formula & case & theory & remark & result & experimental value \\
\hline
Au(111) on top of polar orthorhombic hafnia-type ZrO2(100) & - & r²SCAN+rVV10 with HSE06 band edges & - & electron barrier 1.77 eV & Au on ZrO2: Schottky barrier for electrons = 3.5 eV (ALD film on (100) Si, internal photoemission) \\
ScNi2 on AlN(0001) & - & r²SCAN with HSE06 band edges & this method failed its lab check & electron barrier 3.04 eV; hole barrier 2.57 eV & - \\
AgMg(110) on top of CaF2(110) & - & r²SCAN+rVV10 with HSE06 band edges & - & electron barrier 2.64 eV & - \\
ErH2/AlGaN2(000-1) metal-semiconductor junction & - & r²SCAN with HSE06 band edges & this method failed its lab check; 4f levels left out & electron barrier 1.00 eV; hole barrier 3.18 eV & - \\
4H-SiC with an a-Ga0.6Ba0.4O1.3 overlayer & - & r²SCAN with hybrid band edges & a learned potential made the glass; this method failed a lab check: barrier for electrons & electron barrier -0.139 eV & - \\
GaN with an a-Be2Tm2O5 overlayer & - & r²SCAN with hybrid band edges & a learned potential made the glass; this method failed a lab check: barrier for electrons; 4f levels left out & electron barrier 2.053 eV & - \\
HfPt3 on 4H-SiC(000-1) & - & r²SCAN with HSE06 band edges & this method failed its lab check & electron barrier 1.46 eV; hole barrier 1.67 eV & - \\
YZn12/6H-SiC(0001) metal-semiconductor junction & - & r²SCAN with HSE06 band edges & this method failed its lab check & electron barrier 1.17 eV; hole barrier 1.74 eV & - \\
Cmcm TiSi2(010) on Fm-3m MnS(100) & - & r²SCAN+rVV10 with HSE06 band edges & this method failed a lab check: a barrier's change between two metals on one substrate & electron barrier 1.62 eV; hole barrier 1.20 eV & - \\
single-layer PtSe2/ZrSiTe interface & - & r²SCAN+rVV10 with HSE06 band edges & this method failed a lab check: a barrier's change between two contacts, against spectra & electron barrier 0.941 eV; hole barrier 0.80 eV & - \\
film of Ta2Ni(110) [I4/mcm] on GeTe(111) [Fm-3m] & - & r²SCAN+rVV10 with HSE06 band edges & this method failed a lab check: a barrier's change between two metals on one substrate & electron barrier 0.24 eV; hole barrier 0.04 eV & - \\
Mo5Si3/Si(111) metal-semiconductor junction, with As segregated at the interface & - & r²SCAN with HSE06 band edges & this method failed its lab check & electron barrier 0.58 eV; hole barrier 0.54 eV & - \\
HfCo2/4H-SiC(0001) metal-semiconductor junction & - & r²SCAN with HSE06 band edges & this method failed its lab check & electron barrier 1.36 eV; hole barrier 1.77 eV & - \\
Ta/N-terminated diamond(110) metal-semiconductor junction & - & r²SCAN with HSE06 band edges & this method failed its lab check & electron barrier 2.58 eV; hole barrier 2.71 eV & - \\
film of Co2FeSi(110) [Fm-3m] on Ga2Se3(010) [Cc] & - & r²SCAN+rVV10 with HSE06 band edges & this method failed a lab check: a barrier's change between two metals on one substrate & electron barrier 0.52 eV; hole barrier 1.54 eV & - \\
ZrAs on SiGe(110) & - & r²SCAN with HSE06 band edges & this method failed its lab check & electron barrier 0.52 eV; hole barrier 0.51 eV & - \\
Si_Ga at the Au(001)/β-Ga2O3(100) interface & 2.83×10¹⁴ atoms/cm² & r2SCAN & the Fermi level reaches a band edge; a lone dopant may differ; an idealized interface; this method failed its lab check on Si and Ge & electron barrier -0.08 eV; hole barrier 3.11 eV & - \\
Se in place of Si at the interface of C49-TiSi2(021) on Si(110) & 1.19×10¹⁴ per cm² & r2SCAN & another sort of site lies lower; an idealized interface; this method failed its lab check & electron barrier 0.18 eV; hole barrier 0.60 eV & - \\
Fm-3m Rh(100) on P4/mmm TlAlF4(001) & - & r²SCAN+rVV10 with HSE06 band edges & this method failed a lab check: a barrier's change between two metals on one substrate & electron barrier 2.58 eV; hole barrier 2.69 eV & - \\
V3Si on InGaP2(110) & - & r²SCAN with HSE06 band edges & this method failed a lab check: a barrier's change between two contacts on one III–V crystal; this method failed a lab check: a barrier's change between two nitrides or other such compounds on Si or Ge & electron barrier 0.88 eV; hole barrier 0.86 eV & - \\
TiSi2/AlSb(001) metal-semiconductor junction & - & r²SCAN with HSE06 band edges & this method failed a lab check: a barrier's change between two contacts on one III–V crystal; this method failed a lab check: a barrier's change between two nitrides or other such compounds on Si or Ge & electron barrier 0.83 eV; hole barrier 0.74 eV & - \\
NiGe/Ga2AsP(110) metal-semiconductor junction & - & r²SCAN with HSE06 band edges & this method failed a lab check: a barrier's change between two contacts on one III–V crystal; this method failed a lab check: a barrier's change between two nitrides or other such compounds on Si or Ge & electron barrier 1.13 eV; hole barrier 0.68 eV & - \\
monolayer ZrS3 on RuO2(110) & - & r²SCAN+rVV10 with HSE06 band edges & this method failed a lab check: a barrier's change between two contacts, against spectra & electron barrier 0.808 eV; hole barrier 1.216 eV & - \\
Mg/4H-SiC(000-1) metal-semiconductor junction & - & r²SCAN with HSE06 band edges & this method failed its lab check & electron barrier 1.09 eV; hole barrier 2.05 eV & Mg on SiC (6H): Schottky barrier for electrons = 0.3 eV (n-type, Si-face, I-V) \\